Computed values

- SrAg2GeS3Se (space group P1, no. 1), As dopant on a S site (site 3 of 3), 1 of 12 replaced: HSE06 calculated widest gap near the Fermi level 1.083 eV, calculated gap between filled and empty levels 0.000 eV
- Zr2Pt4S6AsSe5 (space group P3m1, no. 156), intermediate pair configuration: rVV10 density of states within about 0.4 eV of the Fermi level 0.257 states/eV per atom
- Mg3Pd (space group P63/mmc, no. 194): r2SCAN density of states within about 0.2 eV of the Fermi level 0.432 states/eV per atom
- Nb5Si3 (space group P63/mcm), K substituting for Nb (8-fold site), 1 in 20: r2SCAN substitution energy 6.45 eV
- Y4As2SbBi (space group P2/m): r2SCAN mean distance from Y to its 6 nearest neighbours 3.023 Å
- (110) ordered Zr0.5Ti0.5Fe surface (space group P4/mmm, no. 123), t_film = 6.4 Å: r2SCAN (remark: doubtful) density of states within about 0.2 eV of the Fermi level 0.923 states/eV per atom, spin polarisation near the Fermi level -35.09 %, largest spin moment on one atom 2.426 μB
- (11-20) Y4CuZn2Ga surface (space group R-3m, no. 166), t_film = 12.4 Å: LDA (remark: doubtful: it includes the strain energy of another functional's geometry) surface energy 1.23 J/m2
- Al3B2N5 (space group R3m, no. 160), neutral vacancy on the Al sublattice (site 2 of 3), 40-atom supercell, referenced to the pure elements: r2SCAN formation energy 8.12 eV
- (010) Fr2Zn2Te3 surface (space group C2/m, no. 12), t_film = 11.2 Å: HSE12s (remark: doubtful: the cell's symmetry or starting geometry may have kept it from a lower structure) ionization potential 4.46 eV
- TaB (space group Cmcm, no. 63), Cl dopant on a B site, 7.14% Cl substitution: mBEEF density of states within about 0.4 eV of the Fermi level 0.278 states/eV per atom
- ordered LaRuSn0.5Si0.5 (space group P4mm, no. 99): r2SCAN elastic constant C33 85.33 GPa, elastic constant C44 17.24 GPa, Poisson's ratio (Hill average) 0.291, longitudinal speed of sound in a polycrystal 3.973 km/s, transverse speed of sound in a polycrystal 2.156 km/s, elastic Debye temperature 250.6 K
- HfPtS2Se2 (space group P-3m1, no. 164), neutral Hf-on-Pt antisite, 24-atom supercell, referenced to the pure elements: r²SCAN-L (remark: doubtful: it includes the strain energy of another functional's geometry) formation energy -2.50 eV
- Sr2YS3 (space group P-3m1, no. 164), neutral vacancy on the Y sublattice, cell size N_atoms = 24: PBEsol density of states within about 0.4 eV of the Fermi level 0.165 states/eV per atom
- TlSnCl3 (space group P-1, no. 2), In dopant on a Sn site, 1 of 6 replaced: r²SCAN+rVV10 calculated widest gap near the Fermi level 1.096 eV, calculated gap between filled and empty levels 0.661 eV
- Cr2Pd3Pt5 (space group Pm, no. 6): vdW-DF2 (remark: not the ground state) density of states within about 0.4 eV of the Fermi level 1.252 states/eV per atom, spin polarisation near the Fermi level 35.56 %, largest spin moment on one atom 2.939 μB
- Ba3CaF8 (space group I4/mmm): PBEsol+D3 calculated widest gap near the Fermi level 6.618 eV, calculated gap between filled and empty levels 6.618 eV
- Nb2FePd (space group P4/mmm, no. 123): PBEsol formation energy -0.20 eV/atom
- (11-20) Ga4BAs4Sb surface (space group R3m, no. 160), t_film = 7.9 Å: rev-vdW-DF2 electron affinity 4.15 eV
- ordered Ga0.6Al0.4P0.8Sb0.1As0.1 (space group Pm, no. 6): PBEsol hole mass (harmonic mean over directions) 0.219 m_e, energy of mixing from Ga3Al2P4As and Ga3Al2P4Sb in the R3m structure 1.309 meV/atom
- Ti4BiN2S (space group P-6m2, no. 187): PET-OMAD-S (machine-learned potential) volume 13.4 Å³/atom
- Zr2Si (space group I4/mcm, no. 140), Mn dopant on a Zr site, 1 of 16 replaced: HSE06 density of states within about 0.4 eV of the Fermi level 0.420 states/eV per atom, spin polarisation near the Fermi level 12.61 %, net spin moment of the cell 2.022 μB, largest spin moment on one atom 4.052 μB
- ordered Sr0.5Ca0.5ZrN2 (space group Imma, no. 74): PBEsol (remark: doubtful: the cell and its end members may not have kept one structure) energy of mixing from CaZrN2 and SrZrN2 in the Imma structure 59.13 meV/atom
- Mo3WS8 (space group Imm2): r²SCAN+D3(BJ) formation energy -1.05 eV/atom
- cubic Fe3O4, Br dopant on an O site, 1 of 16 replaced: PBEsol (remark: doubtful: the cells may be in different spin or electronic states, so their differences needn't come from the stated change) density of states within about 0.4 eV of the Fermi level 0.841 states/eV per atom, spin polarisation near the Fermi level -58.65 %, net spin moment of the cell 38.61 μB, largest spin moment on one atom 3.672 μB
- ordered Hf0.6Zr0.4S1.2Se0.8 (space group P3m1, no. 156), neutral O at an interstitial site, 45-atom supercell, referenced to the pure elements: r²SCAN+D3(BJ) (remark: doubtful) formation energy -1.59 eV
- ordered Zr0.25Ti0.75Si0.875Ge0.125 (space group Cm, no. 8), neutral vacancy on the Si sublattice (site 2 of 5), cell size N_atoms = 32: r2SCAN mean outward shift of the defect site's first shell of neighbours 0.008 Å, largest shift of a host atom 0.161 Å
- Sr2AgGa3 (space group Fmmm, no. 69), Al dopant on a Ga site (site 1 of 2), 1 of 18 replaced: PBEsol substitution energy 0.44 eV
- Nb2Co, thin (101)-oriented layer, ca. 10 Å thick, outermost cobalt exchanged for manganese: r2SCAN work function 4.18 eV
- HfRh4Zn2Ga (space group P4/mmm, no. 123): PBEsol density of states within about 0.4 eV of the Fermi level 0.242 states/eV per atom
- ErHCl (space group R-3m, no. 166), 2D sheet, number of layers: 1: rVV10+SOC magnetic moment 0.83 μB/atom
- GeAl2O4 (space group Ama2, no. 40), Cd dopant on an Al site, 1 of 12 replaced: HSE06 calculated widest gap near the Fermi level 2.525 eV, calculated gap between filled and empty levels 2.050 eV, net spin moment of the cell 1 μB, largest spin moment on one atom 0.193 μB
- CsHgFCl2 (space group P21/m), S substituting for F, 1 in 6: PBEsol calculated gap between filled and empty levels 0.906 eV